DFT results

r2SCAN + Boltzmann transport run on Nb3B4 [Immm] (remark: this method missed its lab check) finished: phonon-limited resistivity at 673 K (along a) = 22.3 μΩ cm, phonon-limited resistivity at 673 K (along b) = 29.0 μΩ cm, phonon-limited resistivity at 673 K (along c) = 31.7 μΩ cm, phonon-limited resistivity at 673 K (averaged over directions) = 27.0 μΩ cm
r2SCAN + Boltzmann transport run on In4NiCa [Cmcm] (remark: this method missed its lab check) finished: phonon-limited resistivity at 673 K (along a) = 22.4 μΩ cm, phonon-limited resistivity at 673 K (along b) = 48.9 μΩ cm, phonon-limited resistivity at 673 K (along c) = 35.7 μΩ cm, phonon-limited resistivity at 673 K (averaged over directions) = 32.3 μΩ cm